Computed values

LDA gives Pd₂ZrMg in No. 194 an average volume per atom of 17.1 Å³ per atom.